- O4TaTi [I-4m2]: r²SCAN magnetic moment 0.14 μ_B/atom
- Co2Mn3Ni7 [Pmmm], at 12 GPa: LDA magnetic moment 0.97 μ_B/atom
- TaFeTe2 [P3m1], spins parallel: HSE06+D3(BJ) magnetic moment 0.25 μ_B/atom
- Ge2MnSeTe2 [Immm]: PBEsol (remark: not the ground state) magnetic moment 0.83 μ_B/atom
- AlCo2GaPd2Ti2 [P-4m2]: PBEsol magnetic moment 0.13 μ_B/atom
- VCrPt14 [Imm2]: r²SCAN magnetic moment 0.24 μ_B/atom
- Co2In3 [P-3m1]: PBEsol magnetic moment 0.13 μ_B/atom
- ReSe4Sn [C2/m]: LDA magnetic moment 0.14 μ_B/atom
- Co4Pt3Ti [I4/mmm], at 9 GPa: LAK (remark: doubtful) magnetic moment 0.90 μ_B/atom
- Re2S4Te2V [P3m1]: rev-vdW-DF2 magnetic moment 0.09 μ_B/atom
- RbCuAlF6 [P312]: HSE06 magnetic moment 0.11 μ_B/atom
- Cu4Hf3Zr [P4/mmm]: HLE17 (remark: doubtful) magnetic moment 0.18 μ_B/atom